Task: estimate the HSE result for Y4Ir7Ge6 in Im-3m, cubic.
Answer: ΔH_f -1.05 eV atom⁻¹

Task: estimate the r²SCAN result for ordered Ba1.5Sr0.5RhO4 in P-3m1, trigonal.
Answer: ΔH_f -1.94 eV atom⁻¹

Task: estimate the OFR2 result for WCu3Ni4 in I4/mmm (remark: doubtful: it includes the strain energy of another functional's geometry).
Answer: ΔH_f 0.03 eV atom⁻¹

Task: estimate the PET-OMAD-S+D3(BJ) (machine-learned potential) result for In3PAsSb in P3m1, trigonal.
Answer: ΔH_f -0.05 eV atom⁻¹

Task: estimate the WC result for LaYAg3Zn in Cm, monoclinic (remark: doubtful: it includes the strain energy of another functional's geometry).
Answer: ΔH_f -0.32 eV atom⁻¹

Q: What does r²SCAN give for GeSiO3 in Pm-3m, cubic?
A: The ΔH_f is -1.82 eV atom⁻¹.

Q: What does GGA-PBEsol give for YGa2Sb in P4/mmm, tetragonal?
A: The ΔH_f is -0.55 eV atom⁻¹.

Q: What does MS0 give for LaRuSn in P4/nmm (remark: doubtful: it includes the strain energy of another functional's geometry)?
A: The ΔH_f is -0.61 eV atom⁻¹.

Q: What does PET-MAD-S 1.6 (machine-learned potential) give for Rb3RhH6 in Fm-3m, cubic?
A: The ΔH_f is -0.39 eV atom⁻¹.

Task: estimate the rev-vdW-DF2 result for GaBr2I in C2/m, monoclinic.
Answer: ΔH_f -0.94 eV atom⁻¹

Task: estimate the HSE result for ordered Hf0.5Ti0.5ZrPtSi3 in Cm, monoclinic (remark: doubtful: it includes the strain energy of another functional's geometry).
Answer: ΔH_f -0.66 eV atom⁻¹

Q: What does r²SCAN give for Zn5Se4Te in I4/mmm?
A: The ΔH_f is -0.45 eV atom⁻¹.

Task: estimate the PET-OMAD-S (machine-learned potential) result for ordered In2.5Al0.5N2P in R3, rhombohedral.
Answer: ΔH_f -0.07 eV atom⁻¹

Q: What does HSE give for IrGe2 in Fm-3m?
A: The ΔH_f is -0.31 eV atom⁻¹.

Task: estimate the rVV10 result for FePb2C6P6 in P-3.
Answer: ΔH_f 0.91 eV atom⁻¹

Q: What does LDA give for La3Ru2Sn3 in C2/m, monoclinic (remark: doubtful: it includes the strain energy of another functional's geometry)?
A: The ΔH_f is -0.60 eV atom⁻¹.